{"compound": "ordered MgSe0.5Te0.5", "space_group": "No. 156", "system": "external pressure of 3 GPa", "method": "DFT (PBEsol)", "mean atomic volume [Å³/atom]": 28}
{"compound": "YHgGa2Al", "space_group": "No. 22", "method": "vdW-DF3-opt2", "mean atomic volume [Å³/atom]": 20}
{"compound": "NaPtPS4", "space_group": "No. 140", "system": "external pressure of 0.5 GPa", "method": "r2SCAN meta-GGA", "mean atomic volume [Å³/atom]": 23}
{"compound": "AlB3As4", "space_group": "No. 160", "method": "DFT (PBEsol)", "mean atomic volume [Å³/atom]": 16}
{"compound": "Pd3Cu", "space_group": "No. 139", "method": "r²SCAN+SOC", "mean atomic volume [Å³/atom]": 14}
{"compound": "ordered GaP0.8Sb0.2", "space_group": "No. 160", "system": "external pressure of 6 GPa", "method": "r2SCAN meta-GGA", "mean atomic volume [Å³/atom]": 20}
{"compound": "MgPtCu2", "space_group": "No. 123", "method": "TM", "mean atomic volume [Å³/atom]": 13}
{"compound": "BeMgSn2Sb4", "space_group": "I-42m", "method": "PET-OMat-S+D3(BJ) (machine-learned potential)", "mean atomic volume [Å³/atom]": 31}